Relaxed structures from a DFT study of these cases:
- Si on Hf's site with added H near the interface of amorphous HfO2 on amorphous InGaZnO4
- Si on Hf's site near the interface of amorphous HfO2 on amorphous InGaZnO4

They can include metastable forms and reference structures, such as a clean host or a free molecule. Learned potentials proposed many of the starting structures, and made any amorphous part.

A periodic cell (Ga20HHf39In20O160SiZn20, net moment 1 μB), relaxed in r2SCAN:
261
Lattice="11 0 0 0 11 0 0 0 26.3517" pbc="T T T"
O 7.83 0.99 0.044
O 6.003 8.36 0.098
In 1.68 9.278 0.226
O 4.323 5.672 0.417
O 5.12 0.066 0.45
Ga 0.834 4.3 0.714
O 3.397 8.234 0.658
O 10.318 5.542 0.849
In 9.471 2.141 0.878
Zn 5.179 1.998 1.001
O 0.19 7.914 1.11
O 7.582 9.749 1.524
Zn 6.947 7.5 1.607
O 7.144 5.423 1.689
In 4.795 9.554 1.813
O 0.71 10.271 1.836
In 1.843 1.024 1.904
In 9.662 9.553 1.854
O 0.718 2.828 1.989
O 1.801 5.351 1.976
Zn 7.223 0.577 2.05
O 3.615 2.142 2.203
Ga 8.963 5.503 2.234
In 3.606 6.579 2.19
O 6.597 2.423 2.317
O 8.769 7.454 2.283
Ga 0.64 6.766 2.491
O 9.222 0.84 2.628
O 9.192 3.653 2.651
O 5.315 7.743 2.78
O 3.164 10.43 2.834
Zn 2.918 3.76 2.921
Zn 6.156 4.204 2.916
O 1.967 7.824 3.148
O 5.81 10.866 3.392
O 4.467 4.9 3.46
O 10.426 5.928 3.629
Ga 1.576 9.614 3.598
Zn 4.178 0.919 3.728
Zn 8.097 2.439 3.819
In 0.074 3.844 3.794
O 10.315 9.312 3.926
O 1.206 0.619 4.094
O 7.628 6.029 4.492
In 9.098 7.626 4.509
In 10.177 0.404 4.608
O 1.966 4.019 4.603
In 5.745 7.225 4.758
Ga 6.81 10.414 4.844
O 6.731 3.314 4.983
O 3.63 6.837 5.015
O 7.267 8.684 4.976
O 8.148 0.726 5.212
O 10.214 2.647 5.229
O 3.707 1.751 5.395
O 2.021 9.457 5.471
In 3.639 4.813 5.563
Ga 7.248 4.848 5.85
Zn 5.412 2.186 6.042
In 1.984 0.672 6.127
Ga 2.968 8.048 6.18
O 5.964 0.138 6.329
O 5.631 5.636 6.329
O 9.934 7.579 6.444
O 10.941 10.832 6.541
O 4.734 8.54 6.703
Zn 0.357 8.899 6.782
Ga 10.652 3.113 6.963
Ga 7.752 1.025 7.08
O 8.344 4.957 7.328
O 0.079 4.841 7.42
O 1.799 7.53 7.5
Ga 4.869 10.196 7.491
O 3.263 4.52 7.611
Ga 9.754 6.172 7.572
O 0.997 1.985 7.688
O 6.464 2.304 7.677
Zn 5.595 7.053 7.692
O 9.193 2.241 7.789
O 3.143 10.819 7.76
Zn 1.741 5.674 8.055
O 8.495 10.668 8.085
In 10.383 0.525 8.546
O 7.227 7.359 8.662
In 7.786 3.571 8.873
O 0.598 9.711 8.934
O 5.794 10.463 9.032
Ga 4.237 4.619 9.233
O 4.514 6.58 9.22
Zn 1.991 2.45 9.264
O 10.18 6.771 9.303
In 7.607 9.258 9.3
Ga 2.389 10.137 9.328
Zn 5.572 1.442 9.385
O 3.937 2.732 9.654
O 6.071 4.571 9.921
O 3.688 9.035 10.013
Ga 10.922 8.361 10.055
O 2.554 5.451 10.163
O 7.203 2.071 10.268
O 2.194 0.633 10.413
In 6.332 6.644 10.492
Ga 3.183 7.261 10.513
O 10.003 1.035 10.609
O 8.94 4.106 10.559
O 0.885 3.133 10.726
O 9.312 9.078 10.667
Ga 9.576 5.796 10.825
O 1.469 8.072 11.041
O 6.511 8.759 11.17
Ga 4.974 9.834 11.174
O 5.343 0.626 11.346
In 8.082 0.541 11.386
Ga 1.56 4.629 11.517
Zn 0.642 0.492 11.569
In 3.661 1.74 11.595
Zn 6.961 3.356 11.72
O 8.113 6.564 11.669
O 0.115 5.808 11.755
O 4.553 6.725 11.891
In 10.078 2.976 12.075
O 3.319 3.695 12.409
In 8.618 8.531 12.63
O 0.275 9.951 12.645
Ga 4.372 5.142 12.791
O 4.192 9.407 12.802
O 8.159 2.112 12.863
Ga 1.038 8.324 12.974
O 6.084 4.435 13.057
O 0.349 1.672 13.199
O 7.963 10.471 13.187
O 1.101 4.17 13.332
O 9.419 4.597 13.369
O 1.951 6.767 13.446
Zn 5.362 8.07 13.438
O 3.032 1.058 13.458
Zn 7.744 5.548 13.489
O 10.307 7.62 13.574
Hf 10.98 5.719 14.004
O 7.193 7.503 13.961
Hf 1.997 2.609 14.16
Zn 10.9 10.965 14.182
Zn 3.305 10.284 14.292
O 4.184 5.542 14.607
Hf 7.75 1.023 14.656
O 1.857 8.895 14.832
H 7.33 7.661 14.926
O 6.058 2.268 15.085
Hf 2.87 7.112 15.27
O 4.676 8.116 15.29
O 9.416 0.345 15.399
Hf 5.442 4.145 15.37
O 7.324 4.974 15.444
O 3.56 2.958 15.707
O 1.45 5.62 15.693
O 0.951 0.177 15.801
O 0.929 2.709 15.801
O 8.945 2.82 15.797
O 6.514 10.862 15.829
O 9.875 5.496 15.856
O 3.977 10.605 16.11
Si 8.685 4.385 16.208
Hf 4.878 1.283 16.499
Hf 10.506 1.493 16.726
Hf 5.652 9.176 16.717
O 7.386 8.103 16.758
Hf 1.047 9.496 16.85
O 10.57 7.963 17.043
O 2.262 7.699 17.162
O 5.47 4.321 17.341
Hf 0.38 6.093 17.337
Hf 2.012 3.315 17.423
O 10.987 3.981 17.651
O 8.296 4.609 17.782
O 10.39 10.46 17.829
O 4.999 7.409 17.89
O 6 1.459 18.103
Hf 8.901 8.689 18.07
O 3.577 2.195 18.199
Hf 6.536 6.113 18.162
O 1.129 1.739 18.331
O 9.327 1.864 18.336
O 2.253 10.118 18.275
O 2.077 5.136 18.471
O 5.064 9.875 18.598
O 7.874 10.312 18.639
Hf 3.441 8.425 19.008
O 8 7.145 19.115
Hf 5.257 3.18 19.205
Hf 9.769 3.704 19.246
O 10.512 5.96 19.24
Hf 9.558 0.326 19.625
Hf 2.572 0.724 19.595
O 5.725 5.298 19.716
O 1.587 7.728 19.732
Hf 6.265 0.138 19.806
O 9.892 8.736 19.949
O 6.847 2.557 20.229
Hf 1.317 5.706 20.32
O 4.56 1.234 20.355
O 8.529 4.755 20.41
O 0.44 0.084 20.522
O 0.42 3.915 20.615
O 2.958 9.886 20.589
O 4.179 7.537 20.666
O 9.645 2.156 20.768
O 4.096 3.771 20.763
Hf 9.185 6.651 20.814
O 8.047 0.116 20.977
Hf 0.676 9.06 21.042
O 2.233 1.886 21.277
O 5.937 9.821 21.473
Hf 4.58 5.67 21.603
O 0.065 6.892 21.713
Hf 0.353 2.161 21.832
Hf 7.576 3.566 21.806
O 7.875 7.731 21.864
O 2.458 5.84 21.953
Hf 4.106 9.158 22.249
Hf 4.085 2.272 22.293
O 6.421 5.159 22.267
Hf 7.849 9.692 22.416
O 10.035 9.474 22.538
O 2 8.608 22.57
O 3.986 0.168 22.814
O 8.838 5.409 22.797
O 6.115 2.406 22.872
O 5.017 7.322 23.09
O 4.074 4.231 23.194
O 8.673 2.782 23.332
O 0.572 0.736 23.415
Hf 1.464 6.877 23.422
O 0.361 3.326 23.48
Hf 7.192 6.634 23.544
O 8.465 10.997 24.019
O 7.193 8.668 24.115
O 3.202 2.057 24.258
Hf 9.635 4.349 24.371
Hf 10.36 10.353 24.364
O 6.071 0.238 24.545
O 3.89 9.214 24.491
Hf 7.223 1.949 24.594
O 0.029 5.959 24.568
O 2.896 6.288 24.675
Hf 4.069 0.189 24.851
O 5.842 5.774 24.881
O 0.56 8.565 24.874
Hf 1.15 2.003 24.971
Hf 3.945 4.301 25.163
O 8.464 6.274 25.195
Hf 4.531 7.37 25.308
O 5.509 3.008 25.709
O 8.184 3.55 25.663
Hf 7.233 9.963 25.775
O 10.735 0.746 25.882
O 10.713 3.278 25.913
Hf 10.114 7.217 25.865
O 9.255 9.182 25.905
O 2.211 3.635 25.992
O 2.328 0.346 26.094
Zn 6.796 4.788 26.261

A periodic cell (Ga20HHf39In20O160SiZn20, charge +1), relaxed in r2SCAN:
261
Lattice="11 0 0 0 11 0 0 0 26.3517" pbc="T T T"
O 7.834 0.947 0.048
O 5.948 8.362 0.044
In 1.641 9.275 0.175
O 5.133 0.052 0.45
O 4.224 5.695 0.408
Ga 0.885 4.266 0.738
O 3.346 8.242 0.68
O 10.316 5.496 0.803
In 9.447 2.119 0.908
Zn 5.214 1.984 1.004
O 0.161 7.908 1.073
Zn 6.971 7.493 1.524
O 7.571 9.695 1.506
O 7.153 5.395 1.681
In 4.792 9.532 1.805
In 9.668 9.539 1.834
O 0.73 10.257 1.825
In 1.88 1.002 1.936
O 0.794 2.825 2.04
O 1.791 5.345 1.996
Zn 7.233 0.526 2.072
O 3.659 2.122 2.217
Ga 8.971 5.476 2.225
In 3.59 6.574 2.231
O 8.774 7.426 2.286
O 6.623 2.386 2.355
Ga 0.621 6.764 2.455
O 9.236 0.771 2.598
O 9.208 3.617 2.65
O 5.34 7.714 2.74
Zn 6.134 4.184 2.845
O 3.183 10.415 2.858
Zn 2.924 3.72 2.95
O 1.939 7.804 3.148
O 5.83 10.829 3.402
O 4.474 4.874 3.461
O 10.428 5.907 3.607
Ga 1.572 9.595 3.58
Zn 4.222 0.902 3.738
In 0.095 3.847 3.801
Zn 8.082 2.469 3.866
O 10.324 9.294 3.912
O 1.2 0.621 4.081
O 7.658 5.995 4.522
In 9.113 7.605 4.501
In 10.171 0.39 4.581
O 1.981 4.018 4.63
In 5.791 7.203 4.719
O 3.672 6.866 4.949
Ga 6.823 10.398 4.864
O 7.287 8.67 4.98
O 6.735 3.288 5.069
O 8.151 0.724 5.208
O 10.19 2.658 5.213
O 3.725 1.728 5.399
O 2.026 9.456 5.446
In 3.638 4.857 5.567
Ga 7.248 4.84 5.897
In 1.991 0.656 6.093
Zn 5.397 2.188 6.105
Ga 2.994 8.055 6.138
O 5.982 0.133 6.349
O 5.631 5.656 6.321
O 9.925 7.555 6.45
O 10.94 10.813 6.498
O 4.743 8.54 6.71
Zn 0.374 8.863 6.754
Ga 10.631 3.117 6.946
Ga 7.738 1.037 7.08
O 8.318 4.954 7.402
O 1.816 7.503 7.426
O 0.061 4.827 7.454
Ga 4.869 10.197 7.498
O 0.985 1.983 7.633
O 3.275 4.565 7.596
Ga 9.743 6.162 7.592
O 6.459 2.289 7.744
Zn 5.578 7.049 7.701
O 3.137 10.799 7.718
O 9.18 2.239 7.773
Zn 1.732 5.682 8.095
O 8.475 10.667 8.069
In 10.394 0.488 8.471
O 7.213 7.382 8.662
O 0.588 9.649 8.831
In 7.808 3.523 8.946
O 5.764 10.463 9.061
Zn 2.01 2.412 9.172
Ga 4.226 4.617 9.261
O 4.548 6.529 9.252
O 10.222 6.773 9.324
In 7.589 9.283 9.29
Ga 2.366 10.094 9.268
Zn 5.556 1.476 9.464
O 3.934 2.759 9.546
O 6.115 4.55 10.026
Ga 10.888 8.415 10.032
O 3.653 8.992 9.97
O 2.438 5.513 10.107
O 2.148 0.569 10.312
O 7.219 2.04 10.371
O 10.083 1.059 10.462
In 6.371 6.671 10.51
Ga 3.17 7.248 10.517
O 8.981 4.094 10.62
O 9.305 9.175 10.634
Ga 9.601 5.816 10.82
O 1.291 2.91 10.941
O 1.387 8.04 11.045
Ga 4.94 9.929 11.07
O 6.53 8.884 11.156
O 5.088 0.743 11.28
In 8.324 0.69 11.463
In 3.427 1.91 11.535
Zn 0.644 0.652 11.556
Ga 1.728 4.565 11.626
O 8.174 6.632 11.596
Zn 6.941 3.475 11.773
O 0.05 5.399 11.857
O 4.6 6.826 11.874
O 3.495 3.973 12.124
In 10.042 3.302 12.348
In 8.627 8.55 12.595
O 0.296 10.058 12.63
O 4.24 9.455 12.726
Ga 4.508 5.268 12.818
Ga 1.026 8.408 12.943
O 8.142 2.268 12.952
O 0.044 1.71 13.242
O 6.187 4.573 13.222
O 8.272 10.613 13.212
Zn 5.537 8.227 13.337
O 2.942 1.136 13.404
O 1.929 6.802 13.383
O 10.367 7.605 13.508
O 1.206 4.085 13.558
O 9.325 4.795 13.694
O 7.276 7.695 13.944
Zn 7.708 5.786 13.97
Hf 0.049 5.747 14.14
Zn 10.498 10.946 14.085
Zn 3.401 10.393 14.154
Hf 1.693 2.317 14.399
O 4.064 5.557 14.603
O 1.912 9.026 14.725
Hf 7.79 1.278 14.776
Hf 2.918 7.206 15.127
O 6.097 2.449 15.205
O 4.701 8.224 15.171
H 7.507 8.107 15.289
Hf 5.406 4.305 15.445
O 9.366 0.405 15.563
O 0.992 0.495 15.603
O 6.466 0.035 15.768
O 3.415 2.827 15.786
O 1.468 5.854 15.752
O 8.942 2.905 15.894
O 6.807 5.59 15.866
O 0.809 2.975 16.048
O 9.991 5.59 16.134
O 3.967 10.696 16.05
O 7.532 8.49 16.287
Hf 4.914 1.389 16.555
Hf 5.599 9.305 16.567
Hf 1.22 9.768 16.653
Si 9.27 4.269 16.777
O 10.771 8.231 16.82
Hf 10.475 1.57 16.916
O 2.415 7.855 17.073
O 5.202 4.168 17.418
Hf 2.158 3.27 17.492
Hf 0.708 6.56 17.469
Hf 8.974 8.837 17.73
O 10.437 3.674 17.819
O 5.119 7.515 17.763
O 10.525 10.555 17.754
O 8.136 4.526 17.938
Hf 6.516 6.036 17.959
O 6.108 1.485 18.171
O 2.312 10.172 18.223
O 3.643 2.088 18.284
O 1.175 1.755 18.379
O 9.139 1.633 18.454
O 1.977 5.059 18.485
O 5.008 9.922 18.497
O 7.859 10.228 18.517
O 8.035 7.259 18.705
Hf 3.505 8.426 18.937
O 10.52 6.074 19.058
Hf 5.431 3.186 19.274
Hf 9.345 3.443 19.532
O 1.568 7.661 19.498
Hf 2.619 0.703 19.588
O 5.736 5.323 19.618
Hf 9.603 0.131 19.687
Hf 6.251 10.988 19.733
O 9.912 8.863 19.753
O 7.245 2.961 20.195
Hf 1.111 5.572 20.329
O 4.792 1.279 20.437
Hf 9.148 6.913 20.441
O 0.583 0.023 20.48
O 2.99 9.832 20.535
O 0.242 3.826 20.631
O 4.143 7.505 20.603
O 8.728 4.971 20.745
O 4.173 3.752 20.762
O 7.969 0.042 20.889
O 9.731 1.864 20.86
Hf 0.775 9.004 20.929
O 2.316 1.896 21.245
O 5.918 9.703 21.411
Hf 4.475 5.671 21.529
O 10.977 6.949 21.552
Hf 0.435 2.036 21.844
O 2.336 5.808 21.893
O 7.958 7.679 21.866
Hf 7.516 3.802 22.046
O 6.294 5.343 22.217
Hf 4.13 2.267 22.309
Hf 4.097 9.143 22.262
O 10.032 9.539 22.401
Hf 7.857 9.667 22.386
O 1.984 8.56 22.494
O 4.025 0.142 22.803
O 6.134 2.499 22.905
O 4.927 7.365 23.124
O 4.013 4.232 23.187
O 8.713 2.681 23.337
O 8.469 5.216 23.312
O 0.673 0.66 23.414
Hf 1.374 6.864 23.401
O 0.42 3.231 23.494
Hf 7.067 6.705 23.605
O 8.467 10.974 23.98
O 7.14 8.726 24.058
O 3.242 2.018 24.259
Hf 10.36 10.324 24.309
Hf 9.75 4.124 24.395
O 6.079 0.233 24.53
O 10.851 5.948 24.453
O 3.778 9.222 24.518
Hf 7.244 1.911 24.619
O 2.778 6.309 24.648
O 0.526 8.525 24.806
Hf 4.088 0.171 24.865
O 5.744 5.73 24.881
Hf 1.218 1.919 25.012
Hf 3.999 4.264 25.167
Hf 4.411 7.359 25.346
O 8.21 6.581 25.469
O 5.527 2.956 25.692
O 8.25 3.49 25.726
O 10.749 0.673 25.832
Hf 7.238 9.94 25.765
Hf 10.037 7.191 25.856
O 9.267 9.212 25.88
O 10.78 3.177 25.979
O 2.245 3.603 25.994
O 2.349 0.352 26.12
Zn 6.994 4.933 26.168

A periodic cell (Ga20HHf39In20O160SiZn20, charge +1), relaxed in r2SCAN:
261
Lattice="11 0 0 0 11 0 0 0 26.3517" pbc="T T T"
O 7.843 0.993 0.052
O 6.019 8.369 0.102
In 1.691 9.283 0.234
O 4.338 5.678 0.432
O 5.131 0.073 0.462
Ga 0.849 4.304 0.718
O 3.41 8.242 0.668
In 9.486 2.146 0.882
O 10.338 5.553 0.865
Zn 5.192 2.003 1.008
O 0.197 7.927 1.117
O 7.601 9.753 1.53
Zn 6.964 7.511 1.61
O 7.161 5.433 1.691
In 4.806 9.562 1.822
O 0.723 10.281 1.848
In 1.861 1.03 1.909
In 9.678 9.556 1.86
O 0.731 2.832 1.994
O 1.816 5.354 1.983
Zn 7.236 0.582 2.052
O 3.63 2.15 2.212
Ga 8.977 5.509 2.244
In 3.615 6.591 2.201
O 6.605 2.429 2.335
O 8.781 7.458 2.299
Ga 0.647 6.768 2.491
O 9.228 0.854 2.641
O 9.204 3.66 2.657
O 5.331 7.749 2.782
O 3.178 10.44 2.847
Zn 2.929 3.769 2.919
Zn 6.161 4.214 2.898
O 1.973 7.829 3.151
O 5.827 10.872 3.398
O 4.482 4.902 3.47
O 10.441 5.932 3.64
Ga 1.585 9.621 3.599
Zn 4.197 0.93 3.734
Zn 8.105 2.45 3.826
In 0.088 3.849 3.793
O 10.328 9.322 3.934
O 1.218 0.639 4.101
O 7.646 6.028 4.509
In 9.114 7.632 4.515
In 10.19 0.417 4.606
O 1.979 4.022 4.606
In 5.767 7.224 4.752
Ga 6.829 10.418 4.845
O 6.755 3.303 5.019
O 3.65 6.851 5.003
O 7.28 8.687 4.984
O 8.169 0.72 5.232
O 10.22 2.668 5.235
O 3.728 1.76 5.406
O 2.033 9.471 5.469
In 3.642 4.831 5.557
Ga 7.262 4.85 5.866
In 1.999 0.685 6.123
Zn 5.432 2.189 6.059
Ga 2.982 8.061 6.167
O 5.98 0.15 6.325
O 5.636 5.635 6.322
O 9.939 7.59 6.452
O 10.956 10.839 6.536
O 4.745 8.555 6.692
Zn 0.376 8.9 6.779
Ga 10.649 3.138 6.966
Ga 7.756 1.027 7.093
O 8.352 4.957 7.35
O 0.075 4.857 7.457
O 1.814 7.534 7.481
Ga 4.878 10.21 7.481
O 3.268 4.524 7.595
Ga 9.749 6.191 7.586
O 1.003 2.007 7.678
O 6.469 2.295 7.713
Zn 5.596 7.06 7.672
O 9.198 2.249 7.788
O 3.15 10.821 7.755
Zn 1.751 5.687 8.067
O 8.507 10.69 8.121
In 10.413 0.536 8.518
O 7.226 7.357 8.639
In 7.798 3.557 8.899
O 0.608 9.721 8.921
O 5.816 10.472 9.006
Ga 4.255 4.633 9.211
O 4.509 6.587 9.188
Zn 1.993 2.483 9.25
O 10.158 6.826 9.309
In 7.597 9.252 9.267
Ga 2.398 10.15 9.328
Zn 5.59 1.439 9.425
O 3.938 2.771 9.655
O 6.09 4.58 9.893
O 3.683 9.048 10.038
O 2.53 5.469 10.123
Ga 10.891 8.418 10.065
O 7.232 2.049 10.32
O 2.204 0.661 10.379
In 6.317 6.665 10.482
Ga 3.177 7.264 10.493
O 10.079 1.057 10.555
O 8.957 4.101 10.585
O 9.287 9.173 10.678
O 0.945 3.126 10.775
Ga 9.57 5.814 10.812
O 1.445 8.074 11.016
O 6.525 8.812 11.118
Ga 4.967 9.841 11.205
O 5.258 0.644 11.308
In 8.245 0.599 11.402
Ga 1.591 4.66 11.529
Zn 0.684 0.572 11.575
In 3.623 1.802 11.584
O 8.107 6.59 11.598
O 0.106 5.79 11.748
Zn 7.054 3.408 11.759
O 4.537 6.731 11.83
In 10.14 3.097 12.175
O 3.299 3.766 12.427
In 8.544 8.535 12.631
O 0.369 10.006 12.633
Ga 4.407 5.192 12.789
O 8.247 2.167 12.883
Ga 1.048 8.345 12.939
O 4.264 9.4 12.859
O 6.106 4.471 13.065
O 7.968 10.54 13.146
O 0.355 1.693 13.224
O 1.033 4.176 13.342
O 9.362 4.707 13.403
O 1.951 6.785 13.424
O 3.038 1.096 13.459
O 10.32 7.671 13.526
Zn 7.706 5.716 13.552
Zn 5.517 8.182 13.55
Hf 10.964 5.781 14.008
O 7.247 7.581 13.977
Hf 2.011 2.651 14.171
Zn 10.929 10.967 14.184
Zn 3.308 10.313 14.285
O 4.204 5.58 14.606
Hf 7.781 1.069 14.658
O 1.883 8.917 14.837
O 6.081 2.308 15.081
Hf 2.887 7.135 15.252
O 9.435 0.35 15.395
Hf 5.459 4.183 15.376
O 4.675 8.153 15.351
O 7.322 5.005 15.502
H 7.61 7.919 15.64
O 3.57 2.987 15.712
O 1.454 5.659 15.678
O 0.97 0.183 15.814
O 0.951 2.713 15.814
O 8.96 2.83 15.786
O 6.533 10.9 15.819
O 9.885 5.515 15.882
O 4.012 10.632 16.115
Si 8.697 4.394 16.215
Hf 4.902 1.329 16.496
O 7.501 8.194 16.597
Hf 10.526 1.494 16.727
Hf 5.63 9.253 16.72
Hf 1.095 9.497 16.849
O 10.625 7.967 17.039
O 2.339 7.712 17.169
Hf 0.405 6.08 17.343
Hf 2.03 3.309 17.439
O 5.465 4.292 17.365
O 0.005 3.979 17.654
O 8.317 4.58 17.797
O 10.416 10.454 17.843
O 5.14 7.436 17.905
O 6.015 1.453 18.105
Hf 9.002 8.713 18.107
O 3.59 2.18 18.2
Hf 6.555 6.039 18.213
O 1.141 1.737 18.346
O 9.342 1.862 18.335
O 2.281 10.118 18.284
O 2.092 5.137 18.472
O 5.053 9.89 18.606
O 7.879 10.283 18.63
Hf 3.474 8.417 19.017
O 8.032 7.156 19.051
Hf 5.255 3.15 19.23
O 10.527 5.961 19.245
Hf 9.785 3.705 19.25
Hf 9.583 0.342 19.636
Hf 2.587 0.716 19.603
O 1.608 7.728 19.731
Hf 6.287 0.14 19.816
O 5.741 5.259 19.754
O 9.923 8.732 19.952
O 6.859 2.529 20.239
Hf 1.333 5.71 20.33
O 4.573 1.23 20.36
O 8.529 4.759 20.404
O 0.457 0.082 20.526
O 0.435 3.92 20.621
O 2.966 9.871 20.6
O 4.196 7.517 20.668
O 9.663 2.159 20.77
O 4.095 3.761 20.782
Hf 9.202 6.647 20.813
O 8.07 0.107 20.971
Hf 0.718 9.059 21.055
O 2.247 1.878 21.288
O 5.954 9.824 21.473
Hf 4.584 5.658 21.634
O 0.079 6.896 21.713
Hf 0.372 2.166 21.842
Hf 7.583 3.562 21.809
O 7.883 7.729 21.848
O 2.466 5.836 21.969
Hf 4.094 2.267 22.312
O 6.433 5.151 22.286
Hf 4.127 9.156 22.262
Hf 7.87 9.688 22.418
O 10.05 9.473 22.539
O 2.022 8.604 22.584
O 4.003 0.163 22.822
O 8.86 5.418 22.791
O 6.127 2.404 22.879
O 5.031 7.321 23.097
O 4.086 4.229 23.214
O 8.684 2.786 23.331
O 0.586 0.739 23.422
Hf 1.478 6.875 23.438
O 0.378 3.329 23.487
Hf 7.208 6.634 23.546
O 8.479 10.999 24.021
O 7.215 8.666 24.114
O 3.213 2.049 24.267
Hf 9.65 4.35 24.37
Hf 10.374 10.354 24.366
O 3.906 9.213 24.498
O 6.085 0.239 24.555
Hf 7.237 1.95 24.6
O 0.043 5.958 24.578
O 2.911 6.29 24.689
Hf 4.084 0.187 24.863
O 5.858 5.783 24.891
O 0.574 8.564 24.88
Hf 1.164 2.003 24.979
Hf 3.963 4.306 25.184
O 8.48 6.268 25.198
Hf 4.546 7.374 25.32
O 5.526 3.011 25.717
O 8.203 3.549 25.667
Hf 7.252 9.965 25.778
O 10.747 0.748 25.888
O 10.727 3.286 25.918
Hf 10.126 7.22 25.87
O 9.269 9.183 25.908
O 2.229 3.632 26.005
O 2.341 0.346 26.106
Zn 6.829 4.799 26.259
